Crystal; Symmetry; System; Functional; Result
Be₁₀ZnCdO₁₂; No. 1; -; HSE06@PBE; computed band gap Eg 5.0 eV
InGa₃AlP₅; No. 160; neutral indium on the phosphorus site (site 3 of 5), 40-atom cell; DFT-PBEsol; computed highest occupied to lowest unoccupied eigenvalue gap 0.000 eV